First-principles data

We ran GGA-PBEsol on Ag1 Ba2 Cu1 Ge6 (#38) and found that its calculated electronic band gap is 0.0 eV.

We ran HSE on La2 Na1 O3 S3 Ta1 (#7) and found that its calculated electronic band gap is 3.2 eV.

When Ba3 In1 O1 (#221) is calculated with rMS-RPBEl, the calculated electronic band gap is 0.0 eV.

When Ba3 Si5 (#189) is calculated with HSE, the calculated electronic band gap is 0.0 eV.

We ran M05 on Hg5 Se2 Te4 Zn1 (#156) and found that its calculated electronic band gap is 1.0 eV.

When C4 Mg1 Sr1 (#65) is calculated with HSE, the calculated electronic band gap is 3.3 eV.

We ran DD-PBE0 on ordered ZnS0.5Te0.5 (#115) (+0.8% axial strain in the [001] direction) and found that its calculated electronic band gap is 1.8 eV. When unstrained ZnS0.5Te0.5 (alloy) is measured, the band gap is 2.36 eV.

When Cd1 Cl3 F1 Rb2 (#71) is calculated with DD-r2SCANH, the calculated electronic band gap is 7.2 eV.

When Al1 Cu1 Ti1 (#194) is calculated with HSE, the calculated electronic band gap is 0.0 eV.

When C2 I3 N2 Rb1 (#59) is calculated with HSE03, the calculated electronic band gap is 3.9 eV.

We ran PBEsol+U on Ag1 Cu1 F6 (#148) ((11-20) plane strained biaxially by +2.4%, remaining dimensions unchanged) (remark: doubtful: a missing or small moment may come from starting with too little spin, or none) and found that its calculated electronic band gap is 0.0 eV.

We ran HISS+SOC on As2 Au6 O6 S1 Se1 (#146) (with the lattice vectors of Ag6As2O6SeS) and found that its calculated electronic band gap is 2.5 eV.

We ran HSE on Al1 B1 Ga2 N4 (#111) ((001) plane strained biaxially by +1.5%, remaining dimensions unchanged) and found that its calculated electronic band gap is 4.1 eV.

When AuI (C2/m) is calculated with rev-vdW-DF2, the calculated electronic band gap is 1.0 eV.

We ran HSE on O3 Sb1 Sc1 (#160) and found that its calculated electronic band gap is 4.7 eV.

We ran GW (G0W0 from r2SCAN) on Ga3 Ge2 O14 Sb1 Sr3 (#150) (ε_biax = +3% in the (0001) plane) and found that its calculated electronic band gap is 5.4 eV.